Q: What does PET-OMat-S (machine-learned potential) give for Pb₃SSe₂ (C2/m)?
A: The shear modulus (Hill average) is 23.81 GPa, the Young's modulus (Hill average) is 61.19 GPa, the Poisson's ratio (Hill average) is 0.285, the longitudinal speed of sound in a polycrystal is 3.200 km/s, the transverse speed of sound in a polycrystal is 1.754 km/s and the elastic Debye temperature is 189.4 K.

Task: estimate the r²SCAN result for TiRuIrPt (Pmmm).
Answer: formation energy -0.7 eV/atom

Task: estimate the r2SCAN+D3(BJ) result for ordered CdS₀.₆Se₀.₂Te₀.₂ (Imm2).
Answer: theoretical smallest direct gap 0.941 eV

Q: What does PBEsol give for Y2NiP (Amm2)?
A: The formation energy is -1.0 eV/atom.

Task: estimate the PET-MAD-S 1.6 (machine-learned potential) result for BrIn₂S₄Sc (C2/m).
Answer: volume 23 Å³/atom

Q: What does PBEsol give for w-boron nitride (shear strain of +2.25% between the [11̄00] and [112̄0] directions)?
A: The static dielectric constant is 7.
In the lab, unstrained BN (phase not stated) shows a static permittivity of 7.1 (298 K, from infrared measurement).

Q: What does SOGGA give for Cu₃Ni₂Zr (P6/mmm)?
A: The density of states within about 0.2 eV of the Fermi level is 0.568 states/eV per atom, the Drude plasma energy (mean over directions) is 4.228 eV, the Drude plasma energy (in the basal plane) is 3.422 eV, the Drude plasma energy (along c) is 5.497 eV, the resistivity times mean free path, ρλ (mean over directions) is 12.16 10⁻¹⁶ Ω m² and the resistivity times mean free path, ρλ (in the basal plane) is 17.29 10⁻¹⁶ Ω m².

Q: What does MS-B86bl give for GaMgSiY₃ (I4/mmm)?
A: The density of states within about 0.4 eV of the Fermi level is 0.672 states/eV per atom and the energy of mixing from MgY3Ga2 and MgY3Si2 in the P4/mmm structure is 4.388 meV/atom.

Q: What does r²SCAN give for As₂In₃ (R3̄m) (in the unit cell of Sc₃As₂)?
A: The lowest optical phonon at the zone centre (negative if imaginary) is 56.87 cm⁻¹.

Q: What does r2SCAN+SOC give for Bi₄Ga₄InP (R3m)?
A: The volume is 31 Å³/atom.

Task: estimate the r²SCAN result for ordered Mg₀.₈Zn₀.₂S (I4̄m2).
Answer: density 2.433 g/cm³, mean distance to the nearest neighbour 2.420 Å, lattice constant a 3.959 Å, lattice constant c 28.12 Å and mean distance from the Mg site to its 4 nearest neighbours 2.445 Å

Task: estimate the r²SCAN result for Ag7Cu (Fm-3m).
Answer: density 10.22 g/cm³, mean distance to the nearest neighbour 2.864 Å, lattice constant a 8.102 Å and mean distance from the Ag site to its 12 nearest neighbours 2.864 Å